Simulation summary

Ag₅SeF₄ [I4/m]
functional: r2SCAN
hyperbolic bandwidth: 0.22 eV
mean imaginary part of the interband dielectric function from 800 to 2500 nm: 4.1

Au₈In₂Bi [P1̄]
functional: r2SCAN
hyperbolic bandwidth: 0.00 eV
mean imaginary part of the interband dielectric function from 800 to 2500 nm: 59

Rh₂PtZn₃ [P3̄m1]
functional: r2SCAN
hyperbolic bandwidth: 0.00 eV
mean imaginary part of the interband dielectric function from 800 to 2500 nm: 17

AgGa₂Sn₂ [P4/mbm]
functional: r2SCAN
hyperbolic bandwidth: 0.00 eV
mean imaginary part of the interband dielectric function from 800 to 2500 nm: 84

SrCu₂Zn [R3̄m]
functional: r2SCAN
hyperbolic bandwidth: 0.00 eV
mean imaginary part of the interband dielectric function from 800 to 2500 nm: 24

La3RhAl [C2/m]
functional: r2SCAN
hyperbolic bandwidth: 0.00 eV
mean imaginary part of the interband dielectric function from 800 to 2500 nm: 41

VMo5 [Cmmm]
functional: r2SCAN
hyperbolic bandwidth: 0.00 eV
mean imaginary part of the interband dielectric function from 800 to 2500 nm: 31

LaMg₂AuIn [I4mm]
functional: r2SCAN
hyperbolic bandwidth: 0.00 eV
mean imaginary part of the interband dielectric function from 800 to 2500 nm: 34

Eu₂SnS₄ [Pbam]
functional: r2SCAN+rVV10
hyperbolic bandwidth: 0.00 eV
mean imaginary part of the interband dielectric function from 800 to 2500 nm: 5.8

Ti₂RuRh₉ [P4/mmm]
functional: r2SCAN
hyperbolic bandwidth: 0.00 eV
mean imaginary part of the interband dielectric function from 800 to 2500 nm: 73

CaPd₄P₂ [P4₂/mnm]
functional: r2SCAN
hyperbolic bandwidth: 0.00 eV
mean imaginary part of the interband dielectric function from 800 to 2500 nm: 45

TiTa₂Nb₃ [C2/m]
functional: r2SCAN
hyperbolic bandwidth: 0.00 eV
mean imaginary part of the interband dielectric function from 800 to 2500 nm: 44